Calculated properties

Formula	Case	Functional	Remark	Result
free-standing (112) slab of tetragonal (P42/nmc) Hf0.5Zr0.5O2 with 3 cation layers	indices w.r.t. 3.6×3.6×5.2 Å cell, alt. Hf/Zr planes, clean, symmetry locked	PBEsol on r2SCAN+rVV10 geometries	not checked against measurements	ΔE_bulk of the parent phase relative to the m-phase (P21/c) 106.6 meV per cation
amorphous multicomponent oxide with In, Ga and Zn cations in a mole ratio of 4:2:3	In atom (bonded to 6 O; 3.96 Å from the defect) at an O vacancy holding one H (charge +1; as H on metal; the missing O was bonded to 1 In, 1 Ga and 1 Zn; nearest metals Ga at 1.8 Å, In at 2.1 Å, Zn at 2.4 Å, In at 3.2 Å and Zn at 3.3 Å)	LAK on r2SCAN geometries	such values missed their lab check, which had only other elements; a learned potential made the glass	C_Q(¹¹⁵In) -106 MHz
Ir(111), with a quarter layer of O in fcc hollows (2×2)	surface Ir atom (bonded to O and 9 Ir, and to Si of the adsorbate; 1.1 Å below the adsorbate-free surface's top heavy atom; one of 2 alike) beside reacted trisilylamine (split into H4NSi3 (on Ir and O) and 5 × H (on Ir)), coverage 0.98 per nm²	r2SCAN+rVV10	other products may be lower	r(Ir-O) 2.07 Å; shortest Ir–Ir bond length 2.66 Å; length of the longest iridium–iridium bond 2.85 Å; length of the Ir-Si bond to the adsorbed species 2.41 Å
Ag_Ni in δ-Ni2Si(100) (Ni-terminated, 4.4 Å below the surface)	axes chosen so that b < a < c	rev-vdW-DF2	this method missed its lab check on pure metals; the clean slab may be magnetic	substitution energy ΔE_sub (Ag source: solid Ag, Ni sink: bulk ferromagnetic Ni) 1.65 eV
In–P bond oxidation in InCl2(H2O)-PH2 (InP cluster model) by aqueous Br2	microsolvated by 3 additional H2O, c(etchant) = 1 mol/L, oxidation in multiple steps	ωB97M-V/SMD//B3LYP-D4	this method missed its lab check; includes the metal's uptake of water; the metal may hold too few waters	ΔG of the reactant complex vs. separated reactants (25 °C) 17.0 kJ/mol; Gibbs energy of the intermediate relative to the separated reactants (with the bond whole and no new group other than water on the metal after the oxidant has split, 25 °C) -161.2 kJ/mol; G(product complex) − G(separated reactants) at 25 °C -226.8 kJ/mol
adsorbate-free Si(100)-p(2×2) with tilted Si–Si dimers	etch step XeF2(g) → 2 F (each on 1 Si) + Xe (near the surface, with no covalent bond to it) (XeF2 breaking its Xe-F bond), 1.18 nm² surface cell	r2SCAN+rVV10	-	outward dipole moment of the cell with the products adsorbed, relative to the unreacted surface -0.01 e Å
anatase TiO2 with 2 Sc for Ti and 1 O vacancy in 12 formula units	lowest arrangement found, stress-free, space group P1, the ideal anatase cell's axes a ≤ b	DFT (PBEsol)	the same calculation in r2SCAN+rVV10 missed its lab check; the cell is polar, so this may be a frozen ferroelectric's response	frequency of the soft mode polarized along a 153 cm⁻¹; soft-mode wavenumber along b 81 cm⁻¹; soft-mode frequency along the c axis 339 cm⁻¹; Δε_soft/ε_ion along a 0.12; soft-mode share of the b-axis lattice permittivity 0.12; soft-mode fraction of the ionic dielectric constant along c 0.15
InGaZnO4 quenched into the amorphous state at 3 K ps⁻¹	O atom (bonded to 2 In, 1 Ga and 1 Zn at 1.86 to 2.42 Å), quenched, defect-free, sample ID 3	HSE06 on r2SCAN geometries	such values missed their lab check; a learned potential made the glass	¹⁷O quadrupole coupling C_Q (eQV_zz/h) 5.46 MHz
first transition state in the aqueous oxidation of the Ge-Si bond of Ge(SiH3)2(OH)-SiH3 (a cluster model of SiGe) by HO2⁻	3 further explicit waters, etchant at 1 mol/L, multistep oxidation; at this point: Si-O forms	B3LYP-D4/C-PCM	-	distance between the central Ge and the leaving Si 2.402 Å; magnitude of the imaginary frequency ν‡ 39 cm⁻¹
rock salt GaN with B on 2.08% of the cation sites	stress-free, one quasi-random Ga47BN48 cell	r2SCAN+rVV10	not checked against measurements	cell parameter a 4.214 Å
bare (100) face of TiN	inhibitor layer of butyltrihydroxysilane (bound by Si(nBu)(OH)3 → SiC4H11O3* + ½ H2), 1.78 nm² supercell	optB88-vdW//r2SCAN+rVV10	r2SCAN+rVV10 missed its lab check on layers' densities and losses; its electronic state is in doubt	reaction energy per additional molecule on increasing the coverage from 0 to 0.6 nm⁻² -2.54 eV; reaction energy per additional molecule on increasing the coverage from 0.6 to 1.1 nm⁻² -3.25 eV; reaction energy per additional molecule on increasing the coverage from 1.1 to 1.7 nm⁻² -3.12 eV; reaction energy per additional molecule on increasing the coverage from 1.7 to 2.2 nm⁻² -3.18 eV; reaction energy per additional molecule on increasing the coverage from 2.2 to 3.4 nm⁻² -2.86 eV; reaction energy per additional molecule on increasing the coverage from 3.4 to 3.9 nm⁻² -3.08 eV
bare Ru(0001) versus amorphous Si3N4 with 4.3 NH2 and 4.3 NH per nm²	initial uptake of bis(ethylcyclopentadienyl)ruthenium after the inhibitor hexafluoroacetylacetone (enol) (100 Pa; a full layer wherever it stays), precursor at 10 Pa	transition-state theory on optB88-vdW//r2SCAN+rVV10 (no better than guessing on published processes)	r2SCAN+rVV10 missed its lab check on sticking probabilities; first steps on ideal surfaces, not a film's selectivity; one patch of a glass that a learned potential made; the slab has a lower form; this approach missed its lab check on selectivity; uptake on Ru(0001) is rough	log10 of the relative uptake rate on Ru(0001) versus Si3N4 at 150 °C 32.8; log10 of the relative uptake rate on Ru(0001) versus Si3N4 at 250 °C 25.5; log10 of the relative uptake rate on Ru(0001) versus Si3N4 at 350 °C 20.6